Simulation summary

Task: estimate the ωB97M-V//r2SCAN+rVV10 result for the reaction [C6H4N3]* + HfCp(NMe2)3 → NMe2* + [C6H4N3]Hf(C5H5)(NMe2)2 (HfCp(NMe2)3 = (cyclopentadienyl)tris(dimethylamido)hafnium) at a full inhibitor layer of benzotriazole (bound by benzotriazole + OH* → C6H4N3* + H2O; 2.1 per nm²) on a-SiO2 slab with 4.1 surface OH per nm² (1.45 nm² surface unit cell) (remark: not checked against measurements; an unconfirmed saddle; one patch of a glass that a learned potential made; the slab has a lower form).
Answer: transition-state energy relative to the separated reactants -0.14 eV and activation energy from the adsorbed state 0.99 eV

Task: estimate the optB88-vdW//r2SCAN+rVV10 result for the reaction [CH3O]* + Ru(EtCp)(dmpd) → dmpd* + [CH3O]Ru(EtCp) (Ru(EtCp)(dmpd) = (2,4-dimethylpentadienyl)(ethylcyclopentadienyl)ruthenium) at a full inhibitor layer of trimethoxy(propyl)silane (bound by Si(nPr)(OMe)3 → SiC5H13O2* + CH3O*; 1.7 per nm²) on bare TiN(100) (1.78 nm² cell) (remark: not checked against measurements; from a constrained structure, not a true saddle).
Answer: transition-state energy relative to the separated reactants 4.35 eV

Q: What does PBE0-D3(BJ) on r2SCAN+rVV10 geometries give for the reaction Si-CH3 + H2S → Si-SH + CH4 of one molecule with one Si-CH3 bond in organosilicate glass (SiCOH) with CH3/Si = 2/3 (Si27C18O45H54 model) (one bond chosen as representative, 1.84 Å long, coordination 3 O + 1 C at the attacked Si and 3 H + 1 Si at the leaving C, angles to the bond at that C 111°, 111°, 111°) (remark: barely checked against measurements; the glass is a bond-switching model; probably about 0.2 eV too low, to judge by coupled cluster on molecules)?
A: The energy of the transition state with respect to the separated reactants (free molecule and glass) is 2.29 eV and the ΔE‡ relative to the molecule's lowest minimum beside the bond is 2.42 eV.

Task: estimate the optB88-vdW//r2SCAN+rVV10 result for the reaction Hf(NMe2)4 → Hf(NMe2)3* + NMe2* (Hf(NMe2)4 = tetrakis(dimethylamido)hafnium) at a full inhibitor layer of butyl(dimethylamino)dimethylsilane (bound by SiMe2(nBu)(NMe2) → SiC8H20N* + ½ H2; 1.3 per nm²) on clean Cu(111) surface (1.48 nm² surface unit cell) (remark: not checked against measurements; an unconfirmed saddle; the inhibitors move aside, over an unknown barrier).
Answer: transition-state energy relative to the separated reactants 0.04 eV and activation energy from the adsorbed state 1.13 eV

Task: estimate the optB88-vdW//r2SCAN+rVV10 result for the reaction [C4H9O3P]H* + Mo(NtBu)2(NMe2)2 → [C4H9O3P]Mo(NtBu)2(NMe2)* + HNMe2 (Mo(NtBu)2(NMe2)2 = bis(tert-butylimido)bis(dimethylamido)molybdenum) at a full inhibitor layer of butylphosphonic acid (bound by BuPO3H2 → PC4H10O3* + ½ H2; 5.9 per nm²) on clean Mo(110) surface (1.54 nm² surface unit cell) (remark: not checked against measurements; from a constrained structure, not a true saddle).
Answer: transition-state energy relative to the separated reactants 5.54 eV and activation energy from the adsorbed state 6.37 eV

Task: estimate the r2SCAN+rVV10 result for the reaction N-H* + MoO2Cl2 → N-MoO2Cl* + HCl at a full inhibitor layer of benzenethiol (bound by PhSH + NH2* → C6H5S* + NH3; 3.4 per nm²), less one molecule per cell, on a-Si3N4 with 4.3 NH2/nm² and 4.3 NH/nm² (1.16 nm² surface unit cell) (remark: not checked against measurements; its edge-sharing tetrahedra may be unusually reactive; one patch of a glass that a learned potential made; the slab has a lower form).
Answer: transition-state energy relative to the separated reactants 0.31 eV and activation energy from the adsorbed state 1.34 eV

Task: estimate the optB88-vdW//r2SCAN+rVV10 result for the reaction O-[C4H12NSi]* + HfCp2Me2 → O-Hf(C5H5)2Me* + [C4H12NSi]Me (HfCp2Me2 = bis(cyclopentadienyl)dimethylhafnium) at a full inhibitor layer of bis(dimethylamino)dimethylsilane (bound by SiMe2(NMe2)2 + H* → SiC4H12N* + C2H7N; 1.7 per nm²), less one molecule per cell, on a-HfO2 slab with 6.7 surface OH per nm² (1.19 nm² surface unit cell) (remark: not checked against measurements; an unconfirmed saddle; one patch of a glass that a learned potential made; other bonds change too).
Answer: transition-state energy relative to the separated reactants 1.42 eV and activation energy from the adsorbed state 2.78 eV

Task: estimate the optB88-vdW//r2SCAN+rVV10 result for the reaction HfCp(NMe2)3 → C11H22HfN3* + H* (by C-H scission; HfCp(NMe2)3 = (cyclopentadienyl)tris(dimethylamido)hafnium) at a full inhibitor layer of butanal (bound by butanal → C4H7O* + ½ H2; 4.0 per nm²), less one molecule per cell, on clean W(110) surface (1.48 nm² surface unit cell) (remark: not checked against measurements).
Answer: transition-state energy relative to the separated reactants -0.45 eV, activation energy from the adsorbed state 0.70 eV and shift of the transition-state energy by the inhibitor, inhibited less uninhibited surface, each at its best site 2.07 eV

Task: estimate the r2SCAN+rVV10 result for the reaction Ru(EtCp)2 → C14H17Ru* + H* (by C-H scission; Ru(EtCp)2 = bis(ethylcyclopentadienyl)ruthenium) at a full inhibitor layer of aniline (bound by aniline → C6H6N* + ½ H2; 1.9 per nm²), less one molecule per cell, on clean Ru(0001) surface (1.57 nm² surface unit cell) (remark: not checked against measurements).
Answer: transition-state energy relative to the separated reactants -1.63 eV, activation energy from the adsorbed state 0.37 eV, shift of the transition-state energy by the inhibitor, inhibited less uninhibited surface, each at its best site 0.67 eV and energy of the adsorbed products relative to the separated reactants -2.40 eV

Task: estimate the r2SCAN+rVV10 result for the reaction Al-O + NH3 → Al-NH2 + H-O of one molecule with one Al-O bond in Al2O3 in non-crystalline form (lowest value found among bonds of this type) (remark: barely checked against measurements; a learned potential made the glass; probably about 0.2 eV too low, to judge by coupled cluster on molecules; the search is unsure in glasses with a metal; the molecule may have easier ways to react; includes a lasting rearrangement of the glass).
Answer: energy of the transition state with respect to the separated reactants (free molecule and glass) 0.34 eV

Q: What does r2SCAN+rVV10 give for the reaction HfCpCl3 → Hf(C5H5)Cl2* + Cl* (with one of the surface's OH pulled off it and onto the Hf, so that the unit has no bond to the surface; HfCpCl3 = trichloro(cyclopentadienyl)hafnium) on Cu2O(100) model of the Cu native oxide, with 5.6 bridging OH sites per nm² (1.43 nm² surface unit cell) (remark: this method missed its lab check on barriers; an approximate top, which may be no true saddle)?
A: The transition-state energy relative to the separated reactants is -1.31 eV.

Q: What does PBE0-D3(BJ) on r2SCAN+rVV10 geometries give for the reaction Si-O + HF → Si-F + H-O of one molecule with one Si-O bond in amorphous phosphosilicate with a 1:8 phosphorus-to-silicon atom ratio (represented by Si32P4O74) (attack on Si bonded to 4 O, cleaving one typical 1.62 Å bond to O that bridges 2 Si at 148°) (remark: barely checked against measurements; the glass is a bond-switching model; probably about 0.2 eV too low, to judge by coupled cluster on molecules)?
A: The energy of the transition state with respect to the separated reactants (free molecule and glass) is 1.25 eV and the ΔE‡ relative to the molecule's lowest minimum beside the bond is 1.43 eV.